Computed values

HSE06 on r2SCAN geometries gives a Zn atom (bonded to 4 O; 3.44 Å from the defect) at an O vacancy (charge +2; the missing O was bonded to 2 In and 2 Zn; nearest metals In at 2.1 Å, Zn at 2.6 Å, Zn at 2.6 Å, In at 2.7 Å and Zn at 3.2 Å) in amorphous In-Zn oxide (In:Zn = 1:3) (remark: such values missed their lab check; a learned potential made the glass; includes a lasting rearrangement of the glass) a ⁶⁷Zn quadrupole coupling C_Q (eQV_zz/h) of -19.5 MHz.

HSE06 on r2SCAN geometries gives a Zn atom (neighbours O at 1.91, 1.99, 2.00 and 2.03 Å; nearest metal Zn at 2.76 Å; 2.0 Å from the defect) at an O vacancy (charge +2; the missing O was bonded to 2 In, 1 Ga and 1 Zn; nearest metals Zn at 2.0 Å, In at 2.3 Å, In at 2.4 Å, Ga at 2.5 Å and Ga at 2.7 Å) in amorphous indium gallium zinc oxide with an atomic ratio of In:Ga:Zn = 4:2:3 (remark: such values missed their lab check; a learned potential made the glass) a ⁶⁷Zn quadrupole coupling C_Q (eQV_zz/h) of 36.8 MHz and an EFG tensor asymmetry of 0.43.

HSE06 on r2SCAN geometries predicts that a Zn atom (bonded to 4 O; 3.91 Å from the defect) at an O vacancy (charge +2; the missing O was bonded to 4 Zn; nearest metals Zn at 2.1 Å, Zn at 2.5 Å, Zn at 2.6 Å, Zn at 2.7 Å and Zn at 3.7 Å) in amorphous ternary oxide containing indium and zinc in a mole ratio of 1 to 5 (remark: such values missed their lab check; a learned potential made the glass; includes a lasting rearrangement of the glass) has a ⁶⁷Zn quadrupole coupling C_Q (eQV_zz/h) of -21.3 MHz.

r2SCAN predicts that a Zn atom (bonded to 3 O; to 4 O without the defect; 1.83 Å from the defect) at an O vacancy (charge 0; the missing O was bonded to 2 In and 2 Zn; nearest metals In at 1.6 Å, Zn at 1.8 Å, Zn at 2.1 Å, In at 2.3 Å and Ga at 3.7 Å) in amorphous indium gallium zinc oxide with an atomic ratio of In:Ga:Zn = 5:1:6 (remark: such values missed their lab check; a learned potential made the glass; the sign means little, as η is near 1) has a ⁶⁷Zn quadrupole coupling C_Q (eQV_zz/h) of 27.5 MHz and an EFG tensor asymmetry of 0.91.

LAK on r2SCAN geometries predicts that a Zn atom (bonded to 4 O; 3.23 Å from the defect) at interstitial H (charge +1; as a hydroxyl; nearest metals Zn at 2.3 Å, Ga at 2.4 Å, Zn at 2.8 Å, In at 3.0 Å and Ga at 3.1 Å) in a-InGaZnO₄ (remark: such values missed their lab check; a learned potential made the glass; the structure isn't a minimum in HSE06; includes a lasting rearrangement of the glass; the sign means little, as η is near 1) has a ⁶⁷Zn quadrupole coupling C_Q (eQV_zz/h) of -10.6 MHz.

HSE06 on r2SCAN geometries predicts that a Zn atom (bonded to 3 O; to 4 O without the defect; 3.59 Å from the defect) at interstitial H (charge -1; as a hydroxyl; nearest metals Zn at 2.5 Å, Zn at 2.5 Å, Zn at 2.7 Å, In at 2.9 Å and Zn at 3.1 Å) in amorphous ternary oxide containing indium and zinc in a mole ratio of 1 to 2 (remark: such values missed their lab check; a learned potential made the glass; it may ionize in a larger cell; metals trap two of the electrons, and in HSE06 such forms are almost never as stable as charge +1; includes a lasting rearrangement of the glass) has a ⁶⁷Zn quadrupole coupling C_Q (eQV_zz/h) of 23.8 MHz.

HSE06 on r2SCAN geometries predicts that a Zn atom (bonded to 3 O; to 4 O without the defect; 2.52 Å from the defect) at an O vacancy (charge +2; the missing O was bonded to 1 Ga and 2 Zn; nearest metals Zn at 2.4 Å, Zn at 2.5 Å, Ga at 3.0 Å, Zn at 3.6 Å and Zn at 3.6 Å) in amorphous In-Ga-Zn oxide (In:Ga:Zn = 1:1:2) (remark: such values missed their lab check; a learned potential made the glass) has a ⁶⁷Zn quadrupole coupling C_Q (eQV_zz/h) of 48.8 MHz.

LAK on r2SCAN geometries predicts that a Zn atom (bonded to 4 O; 3.98 Å from the defect) at interstitial H (charge +1; as a hydroxyl; nearest metals Zn at 2.5 Å, Zn at 2.5 Å, Zn at 2.5 Å, Ga at 3.2 Å and Ga at 3.2 Å) in amorphous indium gallium zinc oxide with an atomic ratio of In:Ga:Zn = 1:2:1 (remark: such values missed their lab check; a learned potential made the glass) has a ⁶⁷Zn quadrupole coupling C_Q (eQV_zz/h) of -19.8 MHz.

r2SCAN predicts that a Zn atom (bonded to 3 O and 1 H; to 4 O without the defect; 1.75 Å from the defect) at an O vacancy holding one H (charge +1; as H on metal; the missing O was bonded to 2 Ga and 2 Zn; nearest metals Zn at 1.6 Å, Zn at 1.9 Å, Ga at 3.1 Å, Zn at 3.1 Å and Ga at 3.2 Å) in amorphous ternary oxide containing gallium and zinc in a mole ratio of 1 to 1 (remark: such values missed their lab check; a learned potential made the glass; includes a lasting rearrangement of the glass) has a ⁶⁷Zn quadrupole coupling C_Q (eQV_zz/h) of 8.4 MHz and an EFG tensor asymmetry of 0.87.

HSE06 on r2SCAN geometries predicts that a Zn atom (bonded to 4 O; 3.29 Å from the defect) at interstitial H (charge -1; as a hydroxyl; nearest metals Zn at 2.2 Å, In at 2.4 Å, In at 2.6 Å, In at 2.7 Å and Ga at 3.0 Å) in amorphous indium gallium zinc oxide with an atomic ratio of In:Ga:Zn = 3:1:2 (remark: such values missed their lab check; a learned potential made the glass; metals trap two of the electrons, and in HSE06 such forms are almost never as stable as charge +1) has a ⁶⁷Zn quadrupole coupling C_Q (eQV_zz/h) of 38.4 MHz.

r2SCAN predicts that a Zn atom (bonded to 4 O; to 5 O without the defect; 2.39 Å from the defect) at an O vacancy (charge +2; the missing O was bonded to 2 In and 2 Zn; nearest metals Zn at 2.2 Å, Zn at 2.4 Å, In at 2.5 Å, In at 2.7 Å and Ga at 2.9 Å) in amorphous In-Ga-Zn oxide (In:Ga:Zn = 2:1:1) (remark: such values missed their lab check; a learned potential made the glass; includes a lasting rearrangement of the glass) has a ⁶⁷Zn quadrupole coupling C_Q (eQV_zz/h) of 41.8 MHz and an EFG tensor asymmetry of 0.80.

r2SCAN gives a Zn atom (bonded to 3 O and 1 H; to 4 O without the defect; 1.84 Å from the defect) (the lower in coupling of 2 such) at an O vacancy holding one H (charge +1; as H on metal; the missing O was bonded to 1 Ga and 3 Zn; nearest metals Zn at 1.7 Å, Zn at 1.9 Å, Zn at 2.2 Å, Ga at 2.9 Å and Zn at 2.9 Å) in amorphous indium gallium zinc oxide with an atomic ratio of In:Ga:Zn = 1:3:6 (remark: such values missed their lab check; a learned potential made the glass) a ⁶⁷Zn quadrupole coupling C_Q (eQV_zz/h) of -21.0 MHz and an EFG tensor asymmetry of 0.82.

r2SCAN with semicore states predicts that a Zn atom (bonded to 4 O at 1.93 to 2.01 Å) (the lower in coupling of 2 such) in amorphous In-Ga-Zn oxide (In:Ga:Zn = 1:1:4) (defect-free, quenched sample 1) (remark: such values missed their lab check; a learned potential made the glass) has a ⁶⁷Zn quadrupole coupling C_Q (eQV_zz/h) of -19.1 MHz.

r2SCAN predicts that a Zn atom (bonded to 4 O; to 5 O without the defect; 3.80 Å from the defect) at an O vacancy holding one H (charge +1; as H on metal; the missing O was bonded to 3 Ga; nearest metals Ga at 1.8 Å, Ga at 2.0 Å, Ga at 2.0 Å, Zn at 3.2 Å and Ga at 3.4 Å) in amorphous ternary oxide containing gallium and zinc in a mole ratio of 5 to 1 (remark: such values missed their lab check; a learned potential made the glass; includes a lasting rearrangement of the glass) has a ⁶⁷Zn quadrupole coupling C_Q (eQV_zz/h) of 23.8 MHz and an EFG tensor asymmetry of 0.84.

LAK on r2SCAN geometries gives a Zn atom (bonded to 4 O at 1.93 to 1.96 Å) in amorphous indium gallium zinc oxide with an atomic ratio of In:Ga:Zn = 2:2:1 (defect-free, quenched sample 8) (remark: such values missed their lab check; a learned potential made the glass) a ⁶⁷Zn quadrupole coupling C_Q (eQV_zz/h) of -7.7 MHz.

HSE06 on r2SCAN geometries predicts that a Zn atom (bonded to 4 O at 1.91 to 2.06 Å) in amorphous indium gallium zinc oxide with an atomic ratio of In:Ga:Zn = 1:3:2 (defect-free, quenched sample 4) (remark: such values missed their lab check; a learned potential made the glass) has a ⁶⁷Zn quadrupole coupling C_Q (eQV_zz/h) of 22.2 MHz.

r2SCAN predicts that a Zn atom (bonded to 4 O; 3.95 Å from the defect) at an O vacancy (charge +2; the missing O was bonded to 4 In; nearest metals In at 2.2 Å, In at 2.4 Å, In at 2.4 Å, In at 2.4 Å and Zn at 3.6 Å) in amorphous indium gallium zinc oxide with an atomic ratio of In:Ga:Zn = 5:1:3 (remark: such values missed their lab check; a learned potential made the glass) has a ⁶⁷Zn quadrupole coupling C_Q (eQV_zz/h) of -23.5 MHz and an EFG tensor asymmetry of 0.57.

r2SCAN gives a Zn atom (bonded to 4 O; 2.50 Å from the defect) at an O vacancy holding two H (charge +2; as one H on metal and a hydroxyl; the missing O was bonded to 3 Ga; nearest metals Ga at 1.6 Å, Ga at 2.0 Å, Ga at 2.3 Å, Zn at 3.1 Å and Ga at 3.2 Å) in amorphous ternary oxide containing gallium and zinc in a mole ratio of 2 to 1 (remark: such values missed their lab check; a learned potential made the glass) a ⁶⁷Zn quadrupole coupling C_Q (eQV_zz/h) of 32.5 MHz and an EFG tensor asymmetry of 0.77.

LAK on r2SCAN geometries gives a Zn atom (with a share of the trapped electrons; neighbours O at 1.96, 2.07 and 2.09 Å; nearest metal In at 2.61 Å; 3.09 Å from the defect) at interstitial H (charge -1; as a hydroxyl; nearest metals In at 2.7 Å, In at 2.7 Å, In at 2.9 Å, In at 3.1 Å and Zn at 3.1 Å) in amorphous ternary oxide containing indium and zinc in a mole ratio of 1 to 1 (remark: such values missed their lab check; a learned potential made the glass; it may ionize in a larger cell; metals trap two of the electrons, and in HSE06 such forms are almost never as stable as charge +1; includes a lasting rearrangement of the glass) a ⁶⁷Zn quadrupole coupling C_Q (eQV_zz/h) of -16.4 MHz and an EFG tensor asymmetry of 0.79.

r2SCAN predicts that a Zn atom (with a share of the trapped electrons; neighbours O at 1.88, 2.03 and 2.26 Å; nearest metal Zn at 2.45 Å; 1.56 Å from the defect) at an O vacancy (charge 0; the missing O was bonded to 1 In and 3 Zn; nearest metals Zn at 1.5 Å, Zn at 1.6 Å, In at 2.0 Å, Zn at 3.1 Å and Ga at 3.6 Å) in amorphous In-Ga-Zn oxide (In:Ga:Zn = 2:1:2) (remark: such values missed their lab check; a learned potential made the glass; the sign means little, as η is near 1) has a ⁶⁷Zn quadrupole coupling C_Q (eQV_zz/h) of -28.2 MHz and an EFG tensor asymmetry of 0.88.

LAK on r2SCAN geometries predicts that a Zn atom (bonded to 4 O; 3.77 Å from the defect) at an O vacancy (charge 0; the missing O was bonded to 1 Ga and 2 Zn; nearest metals Ga at 1.5 Å, Zn at 1.6 Å, Zn at 2.0 Å, Ga at 3.1 Å and Zn at 3.6 Å) in amorphous ternary oxide containing gallium and zinc in a mole ratio of 1 to 2 (remark: such values missed their lab check; a learned potential made the glass) has a ⁶⁷Zn quadrupole coupling C_Q (eQV_zz/h) of 25.5 MHz.

LAK on r2SCAN geometries predicts that a Zn atom (bonded to 4 O at 1.87 to 2.16 Å) in amorphous In-Ga-Zn oxide (In:Ga:Zn = 2:1:3) (defect-free, quenched sample 1) (remark: such values missed their lab check; a learned potential made the glass) has a ⁶⁷Zn quadrupole coupling C_Q (eQV_zz/h) of -34.1 MHz.